DFT results

| crystal | symmetry | system | functional | remark | vacuum work function [eV] |
|---|---|---|---|---|---|
| V2Sn2S3Se5 | Cm | sheet, 1 layer | r2SCAN+D3(BJ) | doubtful | 6.00 |
| intermetallic TaPt2 | #139 | (0 0 1)-oriented surface, t_film = 4.2 Å | DFT-r2SCAN | - | 5.41 |